{"formula": "the reaction NH3* → NH2* + H* on Ru(0001) precovered with 1.9 (EtCp) per nm²", "case": "1.59 nm² cell", "xc": "optB88-vdW//rev-vdW-DF2", "remark": "the same calculation in rev-vdW-DF2 missed its lab check on clean surfaces' barriers", "energy barrier for the surface reaction from the adsorbed initial state [eV]": 1.14, "E_TS − E(separately adsorbed products) [eV]": 1.42, "E_TS − E(gas-phase reactant) [eV]": 0.34}
{"formula": "amorphous TiO2 surface with an OH density of 4.1 nm⁻²", "case": "bis(cyclopentadienyl)dimethylhafnium adsorbed, simulation cell cross-section 1.46 nm²", "xc": "HSE06-D3(BJ)//r²SCAN+rVV10", "remark": "not checked against measurements; one patch of a glass that a learned potential made", "molecular ΔE_ads (negative for binding) [eV]": -1.37}
{"formula": "Cu", "sg": "Fm-3m", "case": "one argon atom captured by a single vacancy, Ar coordination: 12 Cu, includes vacancy creation, reference state: gaseous Ar", "xc": "r²SCAN+rVV10 on rescaled r²SCAN geometries", "remark": "not checked against measurements", "solution energy E_sol excluding zero-point energy [eV]": 6.03, "impurity solution energy after r2SCAN zero-point correction [eV]": 6.06}
{"formula": "amorphous HfO2 with 6.7 OH per nm²", "case": "reaction O-H* + Ru(dmbd)(CO)3 → O-Ru(CO)3(dmbd·H)* (Ru(dmbd)(CO)3 = tricarbonyl(2,3-dimethylbutadiene)ruthenium), 1.19 nm² cell", "xc": "HSE06-D3(BJ)//r²SCAN+rVV10", "remark": "r2SCAN+rVV10 missed its lab check on barriers; a lower path may exist; one patch of a glass that a learned potential made", "energy barrier with respect to the adsorbed state [eV]": 1.91, "TS energy relative to separated reactants [eV]": 0.60}
{"formula": "reaction Mo((CH3)3CN)2(N(CH3)2)2(g) + 3/2 CH3OH(g) → Mo(s) + 4 HCN(g) + 3/2 CO(g) + 8 CH4(g)", "xc": "RPBE//rev-vdW-DF2", "remark": "this method missed its lab check, putting depositions too far uphill", "electronic energy change of the reaction, ΔE [eV]": 1.96, "reaction free energy ΔG(T = 200 °C, p_i = 1 bar for each gas) [eV]": -6.67, "reaction free energy ΔG(T = 300 °C, p_i = 1 bar for each gas) [eV]": -8.26, "reaction free energy ΔG(T = 400 °C, p_i = 1 bar for each gas) [eV]": -9.83}
{"formula": "β-Ga2O3 (C2/m) with I on 2.78% of the O sites (1.6×10²¹ cm⁻³)", "case": "periodic array of neutral dopants, site beside 3 Ga (1 of them tetrahedral), at the undoped r2SCAN lattice, no spin-orbit coupling", "xc": "r2SCAN", "remark": "not checked against measurements; forms that distort the whole host were lower; the valence band edge is ill-defined", "computed mean energy of the second-lowest impurity band in the gap (above the valence band edge) [eV]": 0.73, "computed bottom of the second-lowest impurity band in the gap (above the valence band edge) [eV]": 0.62, "computed top of the second-lowest impurity band in the gap (above the valence band edge) [eV]": 0.84, "filling of the second-lowest impurity band in the gap [%]": 100, "share on I of the second-lowest impurity band in the gap [%]": 42, "share on I's neighbors of the second-lowest impurity band in the gap [%]": 1}
{"formula": "Cl occupying the oxygen site in a-InGaZnO4 cooled from the melt at 3 K/ps", "case": "½Cl2 and ½O2 reservoirs, electron chemical potential at the CBM, O site with Ga/Zn/In bonds of 1.87/2.06/2.12 Å in the defect-free cell", "xc": "HISS", "remark": "a learned potential made the glass; not checked against measurements; one site in one model", "charged-state formation energy (q = +1) [eV]": 1.35, "charged-state formation energy (q = -1) [eV]": 2.17}
{"formula": "alpha-quartz O2Si", "sg": "P3_221", "case": "B_Si-Ge_Si complex, charge 0, spin 1/2, about C1 symmetry, nucleus: B with 3 O at 1.37 Å, part of the defect, 2.31 Å from the atom with the most spin", "xc": "DD-PBE0 on HSE06 geometries", "isotropic ¹¹B hyperfine coupling constant [MHz]": -0.17, "dipolar hyperfine coupling T of ¹¹B (A∥ = a_iso + 2T) [MHz]": 1.57, "e²qQ/h for ¹¹B [MHz]": 3.52, "spin density integrated over the atom's Voronoi cell [electrons]": -0.003}
{"formula": "Ru adatom on Ru/Si-terminated Pnma Ru2Si(100)", "case": "ideal surface with the energetically preferred termination", "xc": "RPBE", "remark": "the same calculation in r2SCAN missed its lab check on pure metals' adatoms; may include the magnetism of the slab's underside; uses lower magnetic states in which it wasn't relaxed; this ideal face wouldn't be stable in equilibrium", "barrier height for migration along the [010] direction [eV]": 1.35, "E_a of diffusion ∥ [010], formation energy included, stoichiometric crystal at 300 °C [eV]": 1.88, "activation energy for migration across [010] [eV]": 1.72, "Q_⊥ (E_f + E_m) for diffusion perpendicular to [010], stoichiometric crystal at 300 °C [eV]": 2.25}
{"formula": "cubic (B1) AlN with 6.25% Zn on the cation sublattice and 2.08% compensating vacancies on the N sublattice", "case": "no applied stress, one SQS realization with cell contents Al45Zn3N47", "xc": "r²SCAN+rVV10", "V/N_cation [Å³]": 16.66}
{"formula": "F-43m phase of GaAs with Be-for-Ga substitution at 6.25% of the Ga positions (doping level 1.4×10²¹ cm⁻³)", "case": "periodic dopants in the neutral charge state, lattice vectors of the r2SCAN-relaxed undoped host, spin-orbit effects omitted", "xc": "HSE06 on r²SCAN geometries", "remark": "not checked against measurements", "dopant-induced VB edge shift (host-core reference) [eV]": 0.114, "spectral weight retained by the valence band edge [%]": 99, "Be-projected weight of the valence-band edge [%]": 1.1, "CBM shift upon doping, with host-core alignment [eV]": 0.145, "Bloch character retained by the conduction band edge [%]": 98, "percentage contribution of beryllium to the conduction band minimum (CBM) [%]": 1.4}
{"formula": "dissociation of adsorbed HCN into adsorbed CN and H on Ir(211)", "xc": "r²SCAN+rVV10//rev-vdW-DF2", "remark": "not checked against measurements", "ΔE_rxn (species adsorbed separately) [eV]": -0.54}